Simulation summary

According to DFT (r2SCAN), Zr7RhCdIn (P4/mmm) has an E_form of -0.30 eV atom⁻¹. According to HSEsol, Ca36 H1 N11 Te18 (C2) has an E_form of -1.44 eV atom⁻¹. At the DFT (r2SCAN) level, Cd3 Ga2 O12 Te2 (I4₁/acd) shows an E_form of -1.41 eV atom⁻¹. At the r2SCAN+U+rVV10 level, O1-cobalt dioxide shows an E_form of -0.81 eV atom⁻¹. At the DFT (r2SCAN) level, LaRuGe (P21/c) shows an E_form of -0.67 eV atom⁻¹. At the DFT-LDA level, Ni2 P3 Si1 (R3̄) shows an E_form of -0.39 eV atom⁻¹. At the DFT (r2SCAN) level, Li1 Na3 Ni1 O12 Sn4 (P2/m) shows an E_form of -1.68 eV atom⁻¹. According to DFT (r2SCAN), Li4GaAl3O8 (R-3m) has an E_form of -2.76 eV atom⁻¹. At the DFT (r2SCAN) level, ordered SiTe₁.₂₅Se₀.₇₅ (P2₁/c) shows an E_form of -0.26 eV atom⁻¹. At the DFT (r2SCAN) level, Ba2Be2ThO6 (C2/m) shows an E_form of -3.22 eV atom⁻¹. According to r2SCANh, Bi1 Na1 Te2 (R3̄m) has an E_form of -0.66 eV atom⁻¹. At the r2SCAN+U level, As2 Fe4 O9 (P321) shows an E_form of -1.55 eV atom⁻¹. At the r2SCAN+rVV10 level, Ga2O3 (R-3m) (no spin) shows an E_form of -1.98 eV atom⁻¹. Experiment gives Ga2O3 (C2/m) a formation enthalpy of -1080 kJ/mol (298 K). At the DFT (r2SCAN) level, Au1 K3 O2 (C2/c) shows an E_form of -1.13 eV atom⁻¹. At the DFT (r2SCAN) level, Al2 F1 La1 O5 Sr1 (Cmcm) shows an E_form of -3.54 eV atom⁻¹. At the r2SCAN+rVV10 level, UO2(SO4) (C2/m) shows an E_form of -2.36 eV atom⁻¹. Experiment gives UO2(SO4) (phase not stated) a formation enthalpy of -1845.1 kJ/mol (298.15 K). At the DFT (r2SCAN) level, Ga1 Ni2 Si1 (P2₁) shows an E_form of -0.42 eV atom⁻¹. At the hybrid DFT (HSE06) level, Ag3 As1 O6 Sr2 (C2/m) shows an E_form of -1.42 eV atom⁻¹. At the DFT (r2SCAN) level, PdSi9 (I-4m2) shows an E_form of -0.07 eV atom⁻¹. At the DFT (r2SCAN) level, Pt2ZnAl (P4/mmm) shows an E_form of -0.86 eV atom⁻¹. At the DFT (r2SCAN) level, Li6CuAl2 (R-3m) shows an E_form of -0.10 eV atom⁻¹. According to DFT (r2SCAN), Li12BiNb3O16 (R3m) has an E_form of -2.38 eV atom⁻¹. At the r2SCAN+D4 level, ordered Bi₂Se₁.₅S₁.₅ (Pmc2₁) shows an E_form of -0.43 eV atom⁻¹. At the r2SCAN+rVV10 level, CsRb5Mg5Br2Cl14 (I4mm) shows an E_form of -2.24 eV atom⁻¹.